First-principles data

potassium cobalt fluoride (K2Co2F7) in Ama2, No. 40 by r2SCAN+U => calculated smallest valence-to-conduction band separation at the same k-point 0.93 eV
copper chromium oxide (CuCr2O6) in P-1, No. 2 by r2SCAN+U => calculated smallest valence-to-conduction band separation at the same k-point 0.90 eV
Am1 Cl1 I1 in Pnma, No. 62 by HSE => calculated smallest valence-to-conduction band separation at the same k-point 2.11 eV
CsCuCoBr5 in P-1 by r2SCAN+U+rVV10 => calculated smallest valence-to-conduction band separation at the same k-point 0.58 eV
silver copper mercury iodide (AgCuHgI4) in P222, No. 16 by HSE => calculated smallest valence-to-conduction band separation at the same k-point 1.68 eV, calculated band-gap energy (incl. SOC) 1.44 eV, calculated lowest direct bandgap including spin-orbit interaction 1.44 eV
sodium thallium calcium bromide (NaTlCa2Br6) in R3, No. 146 by HSE => calculated smallest valence-to-conduction band separation at the same k-point 4.80 eV, calculated band-gap energy (incl. SOC) 4.56 eV, calculated lowest direct bandgap including spin-orbit interaction 4.56 eV
thallium calcium hafnium fluoride (TlCaHfF7) in Cmcm, No. 63 by r²SCAN => calculated smallest valence-to-conduction band separation at the same k-point 6.00 eV, calculated band-gap energy (incl. SOC) 5.60 eV
Cl6 Ge1 In1 Tl1 in P312, No. 149 by HSE => calculated smallest valence-to-conduction band separation at the same k-point 3.95 eV, calculated band-gap energy (incl. SOC) 3.43 eV, calculated lowest direct bandgap including spin-orbit interaction 3.85 eV
Cs2 F7 Np2 O4 P1 in P21/c, No. 14 by HSE => calculated smallest valence-to-conduction band separation at the same k-point 3.47 eV
sodium silver rhodium fluoride (NaAg2RhF6) in R-3, No. 148 by HSE => calculated smallest valence-to-conduction band separation at the same k-point 4.02 eV, calculated band-gap energy (incl. SOC) 3.74 eV
C13H10Cl2N2O in P-1, No. 2 by HSE => calculated smallest valence-to-conduction band separation at the same k-point 3.49 eV, calculated band-gap energy (incl. SOC) 3.46 eV
TlTiHF6 in P1 by HSE => calculated smallest valence-to-conduction band separation at the same k-point 5.02 eV, calculated band-gap energy (incl. SOC) 4.95 eV, calculated lowest direct bandgap including spin-orbit interaction 5.02 eV